Relaxed structures from a DFT study of antisite disorder in Zr4Al3 (P6/mmm); long-range order parameter 0.01, where 1 is ordered and 0 random

They can include metastable forms, forms that only their symmetry keeps from distorting, and reference structures, such as a clean host or a free molecule. Many lattices were held, and may come from another functional. Learned potentials proposed many of the starting structures, and made any amorphous part.

A periodic cell (90 Al and 120 Zr atoms), relaxed in PBEsol with the lattice free:
210
Lattice="-14.0116 4.7261 0.0426 2.7187 4.3325 -15.6857 -8.4039 -14.2148 -5.6254" pbc="T T T"
Zr -9.867 -8.242 -21.048
Al -15.555 -6.405 -20.525
Al -18.095 -4.011 -19.612
Zr -8.574 -5.849 -19.498
Zr -13.467 -5.047 -19.108
Al -16.563 -1.827 -18.794
Zr -5.677 -6.558 -18.694
Al -10.948 -3.691 -18.572
Zr -14.988 0.675 -18.557
Zr -11.298 -6.787 -18.485
Zr -6.295 -3.583 -18.502
Al -8.402 -8.532 -18.399
Zr -3.437 -2.046 -18.45
Zr -8.61 -1.975 -18.218
Zr -14.52 -7.572 -17.921
Zr -13.83 -2.383 -17.681
Zr -16.032 -4.659 -17.532
Al -19.088 -4.857 -17.405
Zr -12.44 1.349 -17.293
Al -13.371 4.194 -17.35
Zr -10.492 3.963 -17.225
Zr -6.027 -0.403 -16.982
Zr -8.789 -4.723 -16.82
Zr -3.406 -4.58 -16.836
Al -18.007 -2.667 -16.541
Zr -10.972 -1.661 -16.237
Al -8.932 -9.887 -16.13
Zr -9.88 -7.22 -16.138
Zr -12.047 -4.664 -16.118
Al -5.988 -5.278 -16.04
Zr -15.243 2.344 -16
Al -9.177 6.306 -15.978
Al -5.426 3.861 -15.903
Zr -6.783 -7.976 -15.823
Al -12.723 -7.449 -15.757
Al -14.206 -0.363 -15.713
Al -8.48 -0.342 -15.735
Al -10.181 1.606 -15.674
Zr -12.044 6.161 -15.69
Al -3.682 -1.115 -15.626
Zr -1.369 0.797 -15.576
Zr -7.303 -2.785 -15.53
Al -4.448 1.528 -15.524
Zr -16.048 -7.908 -15.218
Al -15.68 -2.613 -15.227
Zr -4.577 6.435 -15.163
Zr -7.525 2.152 -14.968
Zr -14.555 -5.374 -14.897
Zr -17.694 -5.018 -14.903
Zr -12.646 3.42 -14.714
Zr -6.692 -10.778 -14.51
Zr -11.443 -9.801 -14.529
Al -11.995 0.361 -14.467
Al -9.797 4.296 -14.487
Al -3.154 3.878 -14.42
Al -7.208 5.134 -14.43
Al -16.224 0.228 -14.173
Al -11.546 8.315 -14.156
Zr -4.741 -3.349 -14.072
Zr -7.902 -5.691 -13.977
Zr -12.683 -2.43 -13.977
Zr -4.261 -6.482 -13.902
Al -8.937 -8.555 -13.802
Zr -9.962 -3.705 -13.656
Zr -0.568 2.877 -13.661
Zr -11.156 -6.501 -13.534
Zr -5.606 -0.341 -13.526
Al -18.368 -7.544 -13.411
Zr -9.542 -0.832 -13.194
Al -13.746 -8.146 -13.144
Zr -9.282 7.104 -13.146
Zr -2.466 -1.368 -12.998
Zr -14.063 1.642 -12.998
Al -3.172 1.577 -12.98
Zr -5.613 3.219 -13.012
Al -6.52 -7.944 -12.947
Al -16.23 -3.834 -12.855
Al -7.258 -3.085 -12.783
Zr -10.295 2.071 -12.808
Al -16.149 -6.449 -12.618
Al 0.062 0.016 -12.445
Al -11.252 4.926 -12.386
Zr -14.793 -1.528 -12.18
Al -7.632 1.346 -12.206
Zr -13.461 -4.856 -12.1
Zr -18.782 -5.189 -11.894
Al -12.116 0.005 -11.874
Zr -8.406 4.402 -11.947
Al -20.616 -7.477 -11.839
Zr 1.345 2.712 -11.807
Zr -3.087 4.497 -11.798
Zr -10.84 -9.818 -11.727
Al -7.892 -9.915 -11.642
Zr -3.102 -4.515 -11.603
Al -7.396 -1.025 -11.387
Zr -8.954 -7.115 -11.304
Zr -6.148 -5.377 -11.281
Al -11.187 -2.318 -11.254
Al -12.202 -7.37 -11.088
Al -17.83 -2.537 -11.089
Zr -5.035 -2.506 -10.952
Al -3.696 -0.083 -10.816
Al -14.968 -7.541 -10.582
Zr -10.842 -4.967 -10.633
Zr -11.928 2.597 -10.572
Al -10.277 6.798 -10.567
Zr -1.363 1.677 -10.547
Zr -17.882 -7.802 -10.39
Al -5.666 4.515 -10.394
Al -4.427 2.32 -10.322
Zr -13.222 -9.872 -10.152
Zr -14.527 0.75 -10.208
Zr -6.328 -8.128 -10.06
Zr -15.94 -4.669 -10.086
Zr -8.459 -3.212 -10.13
Zr -9.556 0.202 -10.051
Zr -1.263 -1.301 -9.89
Zr -7.761 2.734 -9.767
Al -12.685 5.344 -9.836
Al -16 -1.518 -9.479
Al -16.083 -9.844 -9.408
Al -13.314 -5.713 -9.365
Al -9.956 4.508 -9.388
Zr -6.515 -11.094 -9.265
Zr -13.533 -2.88 -9.322
Al -12.178 -0.25 -9.275
Zr -6.167 0.157 -9.308
Zr -8.956 -9.398 -9.038
Al -3.138 -3.807 -8.831
Zr -8.114 -6.126 -8.705
Zr -11.027 -7.588 -8.503
Zr -4.701 -6.216 -8.443
Zr -10.71 -2.445 -8.378
Al -3.889 -1.456 -8.303
Zr -18.341 -4.869 -8.196
Zr -6.103 -3.305 -8.16
Al -13.101 2.185 -8.172
Al -16.277 -6.794 -8.069
Al -10.301 2.39 -8.06
Zr -3.038 1.169 -8.026
Zr -13.873 -8.235 -7.874
Al -8.706 -12.062 -7.799
Al -0.818 2.774 -7.831
Al -8.255 -1.293 -7.746
Zr -5.562 3.049 -7.664
Al -18.715 -7.849 -7.631
Al -16.035 -3.226 -7.481
Zr -11.519 -10.3 -7.358
Zr -11.22 -5.003 -7.443
Al -14.067 -0.214 -7.444
Zr -0.023 0.029 -7.31
Al -8.056 1.385 -7.323
Al -6.794 -8.302 -7.232
Al -8.634 -3.985 -6.957
Zr -1.532 -2.562 -6.859
Zr -8.112 4.505 -6.851
Zr -14.167 -5.212 -6.698
Zr -10.951 0.014 -6.73
Zr -16.523 -9.372 -6.611
Zr -5.769 -0.28 -6.599
Al -11.087 4.437 -6.561
Al -16.508 -0.701 -6.53
Zr -20.645 -9.563 -6.374
Zr -12.966 -2.474 -6.28
Zr -9.205 -6.876 -6
Zr -20.442 -6.331 -5.95
Zr -6.45 -5.483 -5.871
Zr -9.087 -9.781 -5.803
Zr -4.257 -3.333 -5.831
Zr -18.348 -2.757 -5.695
Al -3.074 -0.531 -5.495
Al -12.641 2.261 -5.548
Al -13.841 -9.899 -5.442
Zr -12.046 -7.485 -5.379
Zr -17.148 -5.476 -5.377
Al -4.071 1.837 -5.401
Zr -9.642 -12.714 -5.277
Al -7.064 -2.679 -5.273
Al -10.198 -2.414 -5.259
Al -15.033 -7.41 -5.185
Al -8.484 -0.215 -5.125
Al -6.755 2.162 -5.08
Zr -0.971 1.776 -4.976
Zr -9.742 2.507 -5.049
Al -18.341 -8.04 -4.796
Al -11.773 -4.631 -4.766
Al -15.615 -2.902 -4.79
Al -0.739 -1.211 -4.552
Zr -14.731 0.294 -4.37
Zr -6.693 -8.629 -4.338
Zr -8.878 -4.743 -4.045
Zr -5.674 -0.523 -3.993
Zr -12.308 4.894 -3.961
Zr -11.309 0.031 -3.919
Al -3.616 -5.371 -3.793
Al -13.443 -2.145 -3.65
Zr -14.258 -5.167 -3.581
Zr -3 -2.393 -3.054
Zr -8.478 -1.936 -2.704
Zr -3.14 1.022 -2.736
Al -12.974 2.319 -2.7
Zr -5.913 -3.627 -2.628
Al -8.109 0.94 -2.648
Zr -11.247 -3.065 -2.396
Zr -5.812 2.64 -2.252
Zr -10.035 3.116 -2.262
Al -0.729 -0.467 -2.039
Zr -5.567 -0.711 -1.412
Al -10.407 -0.138 -1.337
Al -2.862 -0.893 -0.617

A periodic cell (90 Al and 120 Zr atoms), relaxed in PBEsol with the lattice free:
210
Lattice="13.4398 -4.6081 5.3292 8.1327 13.9678 -0.048 -2.9138 4.7159 16.6522" pbc="T T T"
Al 7.094 12.085 0.064
Zr 1.459 2.873 0.877
Al 3.381 5.314 1.229
Zr 8.16 14.255 1.826
Zr 6.073 9.913 1.938
Zr 4.924 3.156 2.38
Al 5.767 6.246 2.476
Zr 8.2 7.825 2.571
Zr 8.025 1.682 2.688
Zr 10.987 6.506 2.727
Zr 8.337 11.296 2.7
Zr 11.188 12.184 2.816
Al 2.62 1.197 2.88
Zr 14.143 11.58 3.221
Al 1.945 4.11 3.439
Al 10.361 9.24 3.738
Zr 7.861 4.579 3.943
Zr 16.111 9.525 4.04
Zr 10.625 0.256 4.077
Zr 4.676 8.749 4.245
Al 4.679 0.213 4.294
Al 12.888 4.508 4.371
Al 7.415 14.217 4.539
Zr 4.538 4.982 4.6
Zr 13.075 9.234 4.611
Al 7.756 9.316 4.905
Zr 6.18 11.585 4.895
Zr 9.234 -2.183 5.05
Zr 7.436 -0.064 5.109
Al 6.655 6.915 5.06
Al 9.219 6.966 5.07
Al 3.399 2.442 5.228
Zr 14.624 6.708 5.19
Al 9.5 11.255 5.219
Zr 6.233 2.436 5.347
Al 17.542 7.289 5.274
Zr 10.157 13.826 5.369
Al 12.059 -2.081 5.501
Al 11.858 6.843 5.467
Al 18.916 9.582 5.453
Al 12.178 11.846 5.48
Al 13.119 0.324 5.557
Al 0.781 2.345 5.608
Al 9.069 2.352 5.623
Al 10.376 4.668 5.564
Al 11.831 2.506 5.813
Zr 14.789 2.721 5.968
Al 14.691 11.344 6.054
Zr 1.897 4.995 6.173
Al 17.486 3.458 6.443
Al 10.581 9.205 6.493
Zr 4.375 6.814 6.688
Zr 5.621 13.558 6.733
Zr 10.585 0.155 6.944
Zr 7.778 4.996 6.867
Al 5.829 9.238 6.9
Zr 15.816 9.007 7.216
Zr 4.8 0.169 7.277
Zr 12.988 4.762 7.307
Zr 4.991 3.62 7.445
Al 8.371 -1.3 7.485
Zr 16.616 5.855 7.534
Al 8.221 7.882 7.498
Al 13.059 7.653 7.643
Zr 7.992 10.89 7.569
Al 18.9 8.079 7.672
Al 12.805 10.38 7.703
Zr 8.376 14.282 7.688
Al 2.403 2.334 7.773
Al 10.466 6.293 7.814
Al 10.616 12.065 7.789
Zr -0.379 3.689 8.04
Al 12.77 -1.548 8.223
Zr 7.541 1.333 8.206
Zr 13.073 1.548 8.389
Zr 10.214 3.301 8.527
Zr 18.512 10.784 8.457
Zr 15.789 2.626 8.712
Zr 3.206 8.347 8.665
Al 5.98 6.063 8.88
Zr 5.125 11.238 8.901
Zr 2.915 5.059 9.078
Al 7.341 3.839 9.317
Zr 10.321 9.209 9.269
Zr 15.009 11.544 9.291
Al 11.008 14.186 9.534
Zr 10.012 -0.228 9.591
Zr 14.653 6.083 9.642
Zr 6.702 8.866 9.747
Zr 16.862 8.335 9.833
Zr 6.17 14.054 9.803
Zr 13.845 9.027 9.946
Zr 4.43 2.706 10.027
Al 12.679 4.023 9.975
Zr 8.694 6.313 9.963
Al 5.54 0.144 10.132
Zr 8.991 12.245 10.143
Zr 0.988 2.094 10.236
Zr 12.094 11.567 10.42
Zr 11.786 6.802 10.475
Al 12.729 -0.148 10.59
Zr 0.346 4.608 10.912
Zr 3.302 9.552 11.029
Al 17.125 10.938 11.042
Zr 8.678 2.151 11.158
Zr 4.568 6.874 11.22
Al 11.507 -2.373 11.335
Zr 3.894 12.525 11.291
Zr 15.067 3.373 11.41
Al 10.376 4.468 11.398
Zr 1.676 6.91 11.389
Zr 6.212 16.794 11.383
Al 6.125 4.615 11.521
Zr 16.766 5.965 11.74
Zr 7.646 -0.662 11.803
Zr 6.735 11.792 11.82
Zr 11.968 2.114 11.888
Zr 8.864 9.306 11.982
Al 8.041 14.291 12.03
Al 7.254 6.986 12.172
Al 10.397 -0.059 12.318
Al 14.171 7.561 12.292
Al 11.758 9.25 12.308
Zr 3.162 4.256 12.449
Zr 14.389 10.518 12.375
Zr 5.836 2.045 12.649
Zr 11.013 14.953 12.566
Zr 5.683 9.308 12.662
Al 13.055 13.062 12.688
Zr 12.984 4.923 12.862
Zr 10.09 11.982 12.951
Zr 16.719 8.937 13.126
Al 0.668 2.721 13.152
Zr 5.283 14.489 13.241
Al 7.917 4.008 13.331
Zr 10.053 6.602 13.344
Al 2.75 10.633 13.389
Zr 0.014 5.613 13.762
Zr 3.155 7.761 13.811
Zr 18.078 11.717 13.838
Al 14.044 2.091 13.874
Al 10.508 3.574 13.947
Zr 8.375 1.16 14.01
Zr 5.67 5.788 14.273
Al 15.521 6.558 14.307
Al 7.673 10.813 14.306
Al 15.3 12.223 14.39
Zr 6.285 16.914 14.444
Al 7.784 8.053 14.466
Zr 4.924 11.902 14.481
Al 10.121 9.399 14.745
Al 4.198 2.983 14.776
Zr 12.545 7.694 14.822
Zr 7.879 13.813 14.795
Al 10.961 0.366 14.904
Zr 12.272 11.31 15.036
Al 2.613 5.155 15.191
Zr 14.889 9.383 15.197
Zr 13.492 14.273 15.212
Al 5.441 9.013 15.345
Al 10.68 13.908 15.349
Al 8.431 5.382 15.424
Al 14.012 4.666 15.469
Zr 0.972 7.764 15.856
Zr 9.564 16.52 15.905
Zr 6.842 2.684 16.116
Zr 12.243 2.528 16.194
Zr 11.263 5.318 16.243
Al 2.927 9.746 16.264
Al 9.534 11.726 16.273
Al 17.101 10.86 16.386
Zr 5.434 14.33 16.413
Zr 8.525 -0.159 16.571
Zr 9.571 2.774 16.646
Zr 0.074 5.098 16.783
Al 14.558 6.944 16.823
Zr 3.807 7.168 16.82
Al 6.817 11.918 16.777
Al 14.552 11.877 16.847
Al 5.22 4.791 16.869
Al 6.654 7.177 16.9
Al 3.63 12.157 16.94
Al 9.587 7.406 16.992
Al 8.013 9.533 16.955
Al 6.96 16.566 17.076
Al 4.044 1.994 17.235
Al 13.026 9.677 17.199
Zr 8.495 14.104 17.805
Zr 5.293 9.706 17.96
Al 14.217 14.343 18.02
Zr 8.108 4.942 18.1
Al 12.342 7.332 18.093
Zr 11.393 13.227 18.104
Al 10.723 0.681 18.243
Zr 2.703 4.634 18.259
Zr 10.563 9.883 18.313
Zr 13.579 4.538 18.358
Zr 15.575 9.23 18.361
Al 5.727 3.386 19.039
Zr 13.445 11.638 19.33
Zr 16.453 12.471 19.325
Zr 8.241 1.78 19.36
Zr 10.774 3.419 19.523
Zr 7.764 8.008 19.466
Zr 10.342 6.56 19.735
Zr 12.905 9.142 20.369
Zr 14.438 6.938 20.54
Al 12.436 5.137 20.941
Zr 16.041 9.788 20.889
Al 10.817 0.858 20.965

A periodic cell (90 Al and 120 Zr atoms), relaxed in PBEsol with the lattice free:
210
Lattice="14.0427 -4.868 6.2299 8.3215 14.3971 0.0865 -4.5755 -0.4638 15.6526" pbc="T T T"
Al 0.099 0.634 1.386
Al 7.134 7.781 1.463
Al 5.52 9.978 1.974
Al 3.439 1.709 2.301
Al 11.009 10.638 2.386
Zr 10.477 13.434 2.741
Zr 4.59 7.365 2.909
Zr 3.35 4.48 3.01
Zr 8.259 10.558 3.119
Al 6.165 5.001 3.18
Zr 13.537 11.705 3.434
Zr 8.487 1.582 3.496
Al 7.837 13.68 3.75
Zr 8.055 7.169 4.053
Zr 1.382 1.635 4.209
Zr 11.268 8.506 4.208
Zr 5.242 2.301 4.352
Zr 8.721 4.402 4.503
Al 6.536 -0.297 4.585
Zr 11.309 -0.033 4.644
Zr 3.806 -0.306 4.748
Al 6.077 9.702 4.693
Al 11.828 4.796 5.029
Al 15.976 11.556 5.084
Zr 10.378 11.683 5.215
Zr 2.57 6.456 5.336
Zr 14.253 9.305 5.416
Al 3.035 3.576 5.624
Al 18.55 6.639 5.597
Al 12.625 2.296 5.696
Al 10.163 -2.499 5.803
Al 4.926 7.785 5.834
Al 8.712 -0.113 5.907
Zr 5.557 5.051 5.886
Al 15.364 6.29 5.869
Zr 12.927 -2.1 5.991
Zr 8.827 9.299 5.952
Al 7.25 11.785 5.998
Al 7.292 2.435 6.052
Al 12.835 7.035 6.236
Al 13.473 11.948 6.277
Zr 10.024 2.669 6.368
Al 14.981 2.668 6.402
Zr 17.235 9.24 6.431
Zr 0.368 -0.156 6.536
Zr 10.083 6.323 6.582
Al 2.873 1.141 6.87
Al 7.346 7.119 6.859
Zr 15.61 -1.766 7.026
Al 5.503 0.308 7.017
Al 16.754 1.101 7.029
Zr 17.044 4.324 6.991
Zr 11.701 9.551 7.028
Zr 0.654 2.965 7.257
Zr 20.651 7.806 7.264
Al 4.977 2.869 7.485
Zr 4.94 10.184 7.532
Zr 13.274 4.558 7.552
Zr 10.688 -0.463 7.775
Al 2.794 8.048 7.789
Zr 8.38 -2.415 7.948
Zr 13.541 0.724 7.875
Al 3.087 4.914 7.892
Zr 7.895 4.466 7.988
Al 17.664 6.967 8.103
Zr 11.121 -3.972 8.226
Al 8.248 1.317 8.232
Zr 3.485 -1.496 8.292
Al 14.345 10.247 8.334
Zr 9.165 11.347 8.306
Zr 14.885 7.359 8.401
Zr 6.37 13.186 8.543
Zr 5.238 6.913 8.64
Al 13.15 -1.954 8.779
Zr 9.36 7.902 8.799
Al 12.088 7.175 8.985
Al 15.541 2.726 9.104
Zr 6.913 9.35 9.095
Al 6.23 -1.031 9.191
Zr 11.005 2.443 9.214
Al 1.021 -0.323 9.316
Zr 2.706 2.138 9.521
Al 0.902 4.265 9.713
Al 11.453 9.966 9.683
Zr 5.31 4.39 9.828
Al 19.646 7.312 9.848
Zr 17.069 9.18 9.783
Zr 10.29 5.072 9.91
Zr 5.772 1.555 9.978
Zr -0.628 1.817 9.958
Al 11.831 -0.049 10.193
Zr 2.509 6.461 10.234
Zr 3.932 9.223 10.193
Zr 17.22 4.913 10.346
Zr 13.578 5.053 10.268
Al 7.547 6.33 10.35
Al 7.965 3.197 10.504
Zr 8.707 0.112 10.63
Al 7.339 -2.881 10.691
Zr 10.155 -2.419 10.652
Zr 14.596 -0.354 10.703
Al 3.615 -0.163 10.821
Al 4.668 -2.606 10.85
Al 9.205 9.736 10.863
Al 7.4 11.397 10.871
Zr 13.862 9.056 10.998
Al 10.194 12.192 11.05
Al 13.337 2.133 11.06
Al 15.674 7.047 11.224
Al -1.045 -0.56 11.276
Zr 4.685 12.003 11.317
Zr 12.744 -2.527 11.564
Al 19.726 9.479 11.616
Al 3.234 3.97 11.72
Zr 10.534 7.464 11.666
Al 9.952 2.723 11.9
Al 6.097 -0.535 11.982
Zr 4.898 6.373 11.996
Zr 6.944 8.748 12.075
Zr 1.339 0.635 12.333
Zr 18.284 7.276 12.297
Al 14.907 3.877 12.429
Al 11.63 10.068 12.423
Zr 0.531 3.552 12.473
Al 5.862 3.716 12.516
Zr 13.133 6.602 12.659
Zr 16.893 9.839 12.688
Zr 11.141 0.35 12.775
Zr 8.323 5.262 12.856
Zr 4.275 1.45 13.029
Zr 12.11 3.985 12.986
Al 8.579 -1.466 13.062
Zr 7.633 1.578 13.118
Al 1.815 6.063 13.111
Zr -1.905 1.468 13.247
Zr 6.081 -3.163 13.381
Zr 3.415 -1.593 13.383
Zr 4.167 8.79 13.448
Zr 9.121 10.879 13.472
Zr 6.489 12.306 13.659
Zr 14.377 1.309 13.807
Al 14.651 8.498 13.819
Zr 16.073 6.01 13.898
Zr 10.936 -3.167 13.963
Al 9.001 8.095 14.021
Al 6.379 6.944 14.265
Al -1.43 3.98 14.357
Al 10.79 6.107 14.404
Al 0.68 -0.861 14.635
Zr 3.072 3.504 14.611
Al 6.041 -0.386 14.677
Zr 9.445 3.33 14.712
Zr 1.032 8.327 14.836
Al 3.775 6.277 14.901
Al 11.943 2.06 15.03
Zr 11.792 8.933 14.952
Zr 6.762 9.586 15.032
Zr 12.269 -0.69 15.079
Al 9.491 0.065 15.191
Zr 17.236 8.479 15.232
Zr 0.276 1.927 15.275
Zr 6.322 4.251 15.292
Zr 14.411 3.911 15.46
Zr 13.544 6.61 15.67
Al -1.834 -0.095 15.752
Zr 3.132 0.129 15.759
Zr 8.047 -2.694 15.862
Zr 0.919 5.093 15.887
Zr 4.882 -2.603 15.985
Al 3.275 9.583 16.004
Zr 4.852 11.762 16.027
Al 7.548 1.644 16.052
Zr 8.4 6.344 16.149
Zr 10.426 11.429 16.157
Al 14.464 9.364 16.359
Al 7.732 11.858 16.397
Al 4.894 2.148 16.558
Zr 11.376 4.249 16.661
Zr 10.617 -4.094 16.823
Al 16.033 6.47 16.901
Zr 5.43 7.681 16.948
Zr 8.998 8.945 17.139
Al 11.203 7.03 17.175
Zr 13.653 1.62 17.253
Al 2.095 2.434 17.319
Al 8.566 3.87 17.345
Zr 3.931 4.731 17.269
Al 5.77 -0.318 17.448
Zr 1.026 -0.407 17.606
Zr 10.38 1.652 17.566
Zr 11.292 -1.095 17.696
Al 8.373 -0.381 17.822
Al 16.609 9.073 17.998
Zr 15.527 3.975 18.235
Zr 11.874 9.7 18.152
Al 6.427 5.322 18.349
Al 3.567 -1.773 18.377
Zr 6.354 -3.253 18.66
Zr 14.157 7.674 18.705
Zr 6.828 2.161 18.766
Al 9.199 -2.671 18.904
Zr 9.139 6.255 19.074
Zr 12.706 4.824 19.167
Zr 9.965 3.589 19.805
Al 11.674 7.452 19.77
Zr 16.733 6.466 19.924
Zr 12.594 1.872 20.003
Zr 9.931 -0.081 20.321
Zr 9.758 -5.166 20.372
Al 15.282 9.215 20.911
